rocksalt PbS, Pd_i center
functional: r²SCAN+rVV10
shortest Pd–S bond length, q = 0: 2.32 angstrom